First-principles data

1. wurtzite-type AlN with scandium on 16.7% of the cation sites, segregated to every second (0001) plane, stress-free, Al40Sc8N48 cell: r2SCAN+rVV10 mean Born effective charge of Al, ⊥ c 2.58 e, mean Z*<sub>33</sub> of Al (3 ∥ c) 2.71 e, mean Born effective charge of Sc, ⊥ c 3.01 e, mean Z*<sub>33</sub> of Sc (3 ∥ c) 3.12 e, mean Born effective charge of N, ⊥ c -2.65 e, mean Z*<sub>33</sub> of N (3 ∥ c) -2.78 e
2. a-In<sub>2</sub>O<sub>3</sub>, O atom (bonded to 4 In; to 3 In without the defect; 2.91 Å from the defect) at interstitial H (charge -1; as a hydroxyl; nearest metals In at 2.2 Å, In at 2.4 Å, In at 2.5 Å, In at 3.0 Å and In at 3.4 Å): LAK on r2SCAN geometries (remark: such values missed their lab check; a learned potential made the glass; it may ionize in a larger cell; metals trap two of the electrons, and in HSE06 such forms are almost never as stable as charge +1) ¹⁷O QCC (C_Q) -3.93 MHz
3. α-quartz SiO<sub>2</sub>, Re<sub>Si</sub> defect, in its lowest form at each charge: DD-r2SCAN (remark: not checked against measurements) trap level E<sub>t</sub> − E<sub>v</sub> (0/+) 5.48 eV, shift per unit pressure of the (+1/0) defect level measured from the valence band edge, E<sub>T</sub> − E<sub>V</sub> 48 meV/GPa, shift per unit pressure of the (+1/0) trap depth measured from the conduction band edge, E<sub>C</sub> − E<sub>T</sub> 81 meV/GPa
4. gaseous GeCl2(NMe2)2⁺, doublet, cation of: dichlorobis(dimethylamino)germane: ωB97X-D3(BJ) Hirshfeld charge q(Ge) 0.53 e, Hirshfeld charge per Cl atom -0.05 e, minimum Hirshfeld fragment charge q(NMe₂) of one dimethylamido ligand 0.06 e, maximum dimethylamido ligand charge (Hirshfeld) 0.51 e, Hirshfeld spin population on the Ge atom 0.03, per-atom Cl Hirshfeld spin population 0.01
5. diamond cubic Si in Fd-3m, S on Si's site next to interstitial Ni, net spin 0 μB at charge 0 and 1 μB at charge -1, in a metastable form at charge 0: DD-r2SCAN (remark: it has rearranged away from the named sites; from an extrapolated curve; such barriers missed their lab check, and real ones can be far lower) classical activation energy for electron capture at charge 0, from the CC diagram 0.28 eV
6. the gas-phase reaction NbI3 → NbI2 + I: a collision-limit estimate on CCSD(T)//PBE0-D3(BJ) (remark: not checked against measurements) log10 k<sub>∞</sub> (s⁻¹), upper bound, 200 °C -15.2, log10 k<sub>∞</sub> (s⁻¹), upper bound, 300 °C -9.7, log10 k<sub>∞</sub> (s⁻¹), upper bound, 400 °C -5.9
7. intermediate formed during In–N scission of the InN model cluster In(OH)<sub>2</sub>(H<sub>2</sub>O)-NH<sub>2</sub> by aqueous H<sub>3</sub>PO<sub>4</sub>, 3 further explicit waters, etchant at 1 mol/L, a path on which the metal first binds the new group; at this point: with the bond whole and a new group other than water on the metal: ωB97M-V/SMD//B3LYP-D4 Wiberg bond order between the central In and the leaving N 0.35, IAO partial charge of the central In 1.57 e, q<sub>IAO</sub>(leaving N) -0.81 e
8. PH/Ru(0001): rev-vdW-DF2 nearest-neighbour P_ads–Ru_surf distance 2.30 Å, phosphorus–hydrogen bond length in the adsorbate 1.43 Å